Calculated properties

According to r2SCAN+U, UMoO4 [Cmmm] has a magnetization M of 0.67 μB/atom.